DFT results

adsorbate-free (111) surface of CoSi2 with Si/Co/Si as its top three atomic layers, surface Si atom (bonded to 3 Co and 3 Si, and to C of the adsorbate; 0.6 Å above the adsorbate-free surface's top heavy atom) beside intact adsorbed acetone, coverage 0.91 × 10¹⁴ cm⁻²
functional: r²SCAN+rVV10
remark: a bond of the surface opens
d_min(Si–Co): 2.36 Å
d_max(Si–Co): 2.39 Å
d_min(Si–Si): 2.38 Å
Si-Si bond length (max): 2.46 Å
length of the Si-C bond to the adsorbed species: 1.95 Å